Formula, Case, Functional, Remark, "Segregation energy averaged over the solute atoms (from the most favourable site in bulk NiSi, negative for binding) [eV]"
S at the asymmetric 104° grain boundary (2 -3 5)/(-1 0 -1) in MnP-type NiSi, "lowest arrangement found, 3.16 solute atoms per nm²", r²SCAN, not checked against measurements; the solute changed the boundary's structure; a lower structure may exist, -3.33